| Compound | Symmetry | Case | experiment | Theory | Result |
|---|---|---|---|---|---|
| NiCu$_{4}$Al$_{2}$ | I4mm | - | - | BEEF-vdW | formation energy -0.06 eV/atom |
| 15R-zinc sulfide | - | +2.25% shear, axes [1$\bar{1}$00] and [11$\bar{2}$0] | unstrained ZnS (phase not stated): electron mass 0.28 m_e (at Γ) | r2SCAN | mean electron effective mass 0.20 m_e |
| AuSn$_{4}$InSb$_{4}$ | P2 | at a pressure of 1.5 GPa | - | PBEsol | volume 25.8 Å³/atom |
| NiPd$_{3}$InBi | P3m1 | - | - | OFR2 | volume 16.6 Å³/atom |
| MoOs3 | Pmmn | +0.75% biaxial strain in the (100) plane | - | r2SCAN | lattice constant a 4.345 Å; lattice constant b 5.550 Å; lattice constant c 4.819 Å; density 19.05 g/cm³; mean distance to the nearest neighbour 2.695 Å; shortest distance from Mo to its first shell of neighbours 2.698 Å |
| In$_{2}$Al$_{4}$AsPSb$_{4}$ | Cm | - | - | r2SCAN | shortest distance from Al to its first shell of neighbours 2.515 Å; longest distance from Al to its first shell of neighbours 2.679 Å |
| Ni$_{3}$Pt$_{2}$Ga | Cmmm | - | - | HLE17 | density of states within about 0.2 eV of the Fermi level 1.048 states/eV per atom |
| MnRhCoSi | F$\bar{4}$3m | biaxially strained by -2% in the (001) plane | - | LDA | orbital moment of the most magnetic element 0.033 μB |